First-principles data

- H-covered Ge(111) with one adatom bound to each topmost Ge, etch step (*Ge)GeCl3 + HCl(g) → *GeH + GeCl4(g) (HCl breaking the last Ge-Ge back bond), 1.25 nm² cell: RPBE//r²SCAN+rVV10 (remark: r2SCAN+rVV10 missed its lab check on barriers) activation energy from the adsorbed state 2.30 eV, saddle-point energy relative to the separated-reactant asymptote 2.34 eV, reverse activation energy relative to the adsorbed products 2.28 eV, max(E_later − E_earlier) over all pairs of states on the reaction pathway, desorption included 2.34 eV
- Ni at the coincidence interface of Cu(111) with Ta-terminated trigonal Ta2N(0001), one solute atom per 0.72 nm², matched at 13:9 surface cells, rotated by 13.9°, Ta2N strained by -1.2% and -1.2%: RPBE (remark: not checked against measurements; an idealized interface, with no sites tried inside the Ta2N) solute segregation energy to the lowest-energy site from a substitutional site in bulk Cu (negative if bound) -0.23 eV